Computed values

formula, space group, theory, formation energy per atom [eV/atom]
hexagonal ScBi (scandium bismuthide), #194, r²SCAN+rVV10, -0.86
rhombohedral RuSn₁₆Ca₁₅O₄₈, #146, B3LYP, -2.29
tetragonal Ga₂BeSiN₄, #121, DFT-r2SCAN, -0.97
monoclinic Hf₇NaSi₇Te₇, #15, DFT-r2SCAN, -0.81
hexagonal BeY₆C₅, #193, r²SCAN+rVV10, -0.40
orthorhombic ThTe₄, #23, r²SCAN+rVV10, -0.76
orthorhombic BaGeO₃ (barium germanate), #19, DFT-r2SCAN, -2.49
CsBiO2, C2/c, r²SCAN+rVV10, -1.51
monoclinic WSb₂O₆, #4, r²SCANh, -1.80
monoclinic AlY₂LuO₆, #14, DFT-r2SCAN, -3.67
cubic AlSc₃Co₂O₈, #212, r²SCAN+U, -3.04
rhombohedral Pt₄K, #166, DFT-r2SCAN, -0.15
orthorhombic MoWZr, #74, DFT-PBEsol, -0.13
hexagonal RuSrO₄, #174, DFT-r2SCAN, -1.76
Sn2SeS, Cm, optB86b-vdW, -0.49
Cu2Ti5O12, P21/c, r²SCAN+U+rVV10, -2.73